low-density a-InGaZnO4 model with ρ = 5.24 g·cm⁻³, O atom (of a hydroxyl; neighbours Zn at 1.95 Å (which has 4 O), Zn at 2.07 Å (4 O), In at 2.35 Å (6 O); H at 0.969 Å; 0.97 Å from the defect) at interstitial H (charge +1; as a hydroxyl; nearest metals Zn at 2.4 Å, Zn at 2.5 Å, In at 2.7 Å, Ga at 3.5 Å and In at 3.6 Å)
functional: HSE06 on r2SCAN geometries
remark: such values missed their lab check; a learned potential made the glass
NQCC C_Q for ¹⁷O: -6.50 MHz
asymmetry parameter η of the electric field gradient tensor: 0.31

H/Si(110) surface, H-covered everywhere but the reaction site, reaction Ge2H5* → GeH* + GeH4(g) (elimination from an adsorbed fragment; the group's GeH3 leaves with one of its own H atoms) at two bonded surface atoms (Ge-Ge2H5 and Ge-H), 1.25 nm² supercell
functional: RPBE//r2SCAN+rVV10
remark: not checked against measurements; the products lie above the transition state; the saddle covers only part of the step
Ea: 1.37 eV
overall kinetic barrier for reaction and desorption (largest cumulative climb between any state and a later one): 1.37 eV

monoclinic HfO2, vacancy on the Hf sublattice, N↑ − N↓ equivalent to 1 μB at q = -1 and 0 μB at q = -2, higher-lying local minimum at q = -1
functional: HISS
remark: one charge is never the lowest (negative U)
generalized coordinate change ΔQ, charge states -1/-2: 3.55 amu^½ Å
ΔR_max between charge states -1 and -2: 0.13 Å

F/NiSi(010) (coverage 14.2 atoms nm⁻², clean starting surface, Pnma cell with b shortest), 1.13 nm² supercell
functional: r2SCAN+rVV10
remark: a rebuilt layer, which a real surface needn't reach; the starting surface has a lower form
mean net atomic charge (Bader) before modification, surface Ni that gains 2 added F neighbors: -0.53 e
average Bader charge on surface Ni atoms with 2 added F, after surface modification: -0.08 e
mean interatomic distance, prior to modification, along the Ni–Si back bonds that stay intact, for surface Ni binding 2 added F: 2.219 Å
mean bond distance from surface Ni carrying 2 added F to its back-bonded Si neighbours, intact bonds, after modification: 2.325 Å

In-Ga-Zn oxide (amorphous, 1:1:2 metal atomic ratio), O atom (bonded to 1 Ga and 2 Zn at 1.85 to 1.97 Å), pristine, quenched model 1
functional: r2SCAN with semicore states
remark: such values missed their lab check; a learned potential made the glass; the sign means little, as η is near 1
NQCC C_Q for ¹⁷O: 4.10 MHz

amorphous In2O3 (a-In2O3), O atom (bonded to 4 In at 2.16 to 2.30 Å), pristine, quenched model 1
functional: HSE06 on r2SCAN geometries
remark: such values missed their lab check; a learned potential made the glass; the sign means little, as η is near 1
NQCC C_Q for ¹⁷O: 1.48 MHz

the reaction Mo((CH3)3CN)2(N(CH3)2)2(g) + 6 H2(g) → Mo(s) + 2 CH3NCH2(g) + N2(g) + 8 CH4(g)
functional: r2SCAN+rVV10//rev-vdW-DF2
remark: this method missed its lab check, putting depositions too far uphill
electronic energy change of the reaction, ΔE: -3.03 eV
Gibbs free energy of reaction at 200 °C and 1 bar partial pressure of each gas: -5.91 eV
Gibbs free energy of reaction at 300 °C and 1 bar partial pressure of each gas: -6.58 eV
Gibbs free energy of reaction at 400 °C and 1 bar partial pressure of each gas: -7.22 eV

SiMe2(NMe2)2 adsorbed on α-cristobalite SiO2(101) with 4.9 Si-CH3 per nm², adsorbed without dissociation, 0.61/nm²
functional: rev-vdW-DF2//r2SCAN+rVV10
remark: not checked against measurements
adsorption energy, negative when adsorption is favourable: -0.43 eV

isolated neutral Y–Pd diatomic system, lowest electronic state found, relative to the separated-atom limit
functional: scalar-relativistic r2SCAN
remark: not checked against measurements
potential energy of interaction with the atoms 1.3 Å apart: 43.53 eV
potential energy of interaction with the atoms 1.4 Å apart: 25.97 eV
potential energy of interaction with the atoms 1.5 Å apart: 14.69 eV
potential energy of interaction with the atoms 1.6 Å apart: 7.518 eV
potential energy of interaction with the atoms 1.8 Å apart: 0.172 eV
potential energy of interaction with the atoms 2 Å apart: -2.581 eV

the aqueous cleavage of the Si-Si bond of Si(OH)2-Si on an edge of a ten-atom cage cut from silicon and capped with H, as on a (100) face (a cluster model of silicon) by F⁻, 3 further explicit waters, etchant at 1 mol/L, associative path
functional: ωB97M-V/C-PCM//B3LYP-D4
remark: this method missed its lab check
Gibbs free energy barrier at 25 °C (largest rise from the reactants or any preceding minimum): 32.6 kJ/mol
common logarithm of the transition-state theory (TST) rate per bond per second in 1 molar etchant at 25 °C: 7.1

H-passivated Si(100)-2×1 (one H on every dimer atom) after H-to-F exchange at an areal density of 5.1 nm⁻², recoil ejection of F from the surface, momentum imparted along the outward normal to the topmost atom, F, held to the surface by 1 F-Si bond, 1.18 nm² surface cell at 0 K
functional: RPBE on r2SCAN geometries
remark: the same calculation in r2SCAN missed its lab check on differences between elements' cohesive energies
unrelaxed removal energy of neutral F (all atoms fixed): 5.52 eV

surface reaction cyclo[CH2CH2CH2CH2CH]* → cyclo[CH2CH2CH2CHCH]* + H* on a CsCl-type RuSi(110) surface terminated by both Ru and Si
functional: r2SCAN+rVV10//rev-vdW-DF2
remark: not checked against measurements
ΔEr (each adsorbed species calculated separately): -0.22 eV